Within PBEsol, AgAuMgSr (R3m) (remark: without LO-TO splitting) is found to have a highest optical phonon frequency at Γ of 262 cm^-1. Within HSE06, HNiOCl(11-20) (P6_3mc) (slab thickness = 6.6 Å) is found to have a computed E_gap of 4.21 eV. Al4Sc5La (P4/mmm) was studied in r2SCAN, where its DOS within ~0.4 eV of E_F equals 0.626 states/eV per atom. Within r2SCAN, a (11-20) film of LiYbPb (about 10 Å thick, with Na for the outermost Li) is found to have a WF of 2.97 eV. Within HSE06, Tl2MnBr4Cl2 (I4/mmm) is found to have a magnetization M of 0.33 Bohr magnetons per atom. Within PBEsol, Ti11HfN16 (Pm) is found to have an E_form of -1.50 eV atom⁻¹. Within MS-PBEl, the (100) surface of SrMg2Sn2 (P4/nmm) (4.7 Å film) (remark: doubtful: it includes the strain energy of another functional's geometry) is found to have a surface energy σ of 0.58 J m-2. GaAlBAs3 (Imm2) was studied in HSE06 (remark: doubtful), where its conduction-band effective mass equals 0.35 m₀. Within HSE06, Sr3Na3AsSb2 (P-62m) is found to have a computed E_gap of 1.63 eV. An O substitutional on N (O_N) (3-fold site) in SrN6 (Fddd) (1 in every 36 substituted) was studied in DD-RSH-CAM, where its computed largest spacing between adjacent energy levels near the Fermi level equals 5.866 eV, its computed energy of the lowest unoccupied state relative to the highest occupied state equals 5.866 eV, its net μ_spin per cell equals 1 Bohr magnetons and its largest on-site spin moment equals 0.241 Bohr magnetons. Zn2CdMg2Se5 (I-4m2) was studied in r2SCAN, where its cell length a equals 4.138 angstrom and its lattice parameter c equals 29.55 angstrom. Within vdW-DF2, a 2D sheet of Re2NiO8 (P-3m1) (1 monolayer) (remark: doubtful) is found to have a conduction-band effective mass of 4.18 m₀.